Computed values

Task: estimate the DFT-PBEsol result for wurtzite GaN with Ca on 16.7% of the cation sites and Zr on 16.7% of the cation sites ((0001) film at +2% biaxial strain, one quasi-random Ga32Ca8Zr8N48 cell) (remark: not checked against measurements).
Answer: kt² 13.5 %